{"formula": "InAl5Te3Se3", "case": "ultrathin sheet", "xc": "MACE-MPA-0+D3(BJ) (machine-learned potential)", "energy of mixing from In2TeSe and Al2TeSe as such sheets [meV/atom]": 9.390}
{"formula": "In2Al4Te3Se3", "case": "ultrathin sheet", "xc": "DFT (PBEsol)", "energy of mixing from In2TeSe and Al2TeSe as such sheets [meV/atom]": 1.861}
{"formula": "InAlTeSe", "case": "ultrathin sheet", "xc": "DFT (r2SCAN)", "energy of mixing from In2TeSe and Al2TeSe as such sheets [meV/atom]": -7.848}